r2SCAN gives bcc Mo(100) with an ordered adlayer of one H atom per primitive surface cell (minimal surface repeat unit) (remark: the bare face reconstructs in a wider cell; the layer's order was imposed) a mean Mo-H bond length between added atoms and the substrate of 1.89 Å.